Calculated properties

We ran r2SCAN+SOC on Li substituting for Ag in CaAu10Ag2 (P-1) (1 in 4) (remark: doubtful) and found that its density of states within about 0.4 eV of the Fermi energy is 0.257 states/eV per atom. We ran r2SCAN+SOC on orthorhombic Ti4GaN2 (Cmcm, #63) and found that its density of states within about 0.4 eV of the Fermi energy is 0.451 states/eV per atom. We ran PBEsol on hafnium on the titanium site (next to 1 C and 5 O) in triclinic Ti4CO5 (P-1, #2) (1 in 12) and found that its density of states within about 0.4 eV of the Fermi energy is 0.372 states/eV per atom. When a neutral Nb vacancy (next to 3 Mo, 6 Nb, 1 Ta and 4 W) in TaNb3W3Mo (R3m) (32-atom cell) is calculated with r2SCAN, the density of states within about 0.4 eV of the Fermi energy is 0.741 states/eV per atom.